vacuum-separated HfO2 (101) slab containing 8 cation planes and constructed from the tetragonal structure (space group P42/nmc), 4 O removed from each face of the 45 Å² slab cell with 2 F added for each one, indexed using cell edges of 3.6, 3.6 and 5.2 Å by r2SCAN on r2SCAN+rVV10 geometries (remark: not checked against measurements; it may have no barrier to the lower form; only metastable) → energy relative to the bulk monoclinic (P21/c) phase and free HF and H2O at 0 K -58.8 meV per cation, magnitude of the difference between its faces' vacuum levels 0.04 eV